A neutral rhodium vacancy in Al₃RhIr₂ (P4/mmm, tetragonal) (24-atom supercell, elemental reference states) was studied in rev-vdW-DF2 (remark: doubtful: it includes the strain energy of another functional's geometry), where its formation energy equals 2.0 eV.